Crystal & Symmetry & Functional & Electronic DOS in a window of about ±0.2 eV centered on the Fermi energy [states/eV per atom] & Average v$_F$ [10⁵ m/s] \\
\hline
tetragonal TiTaW$_2$ & P4mm, No. 99 & r2SCAN & 1.105 & 4.269 \\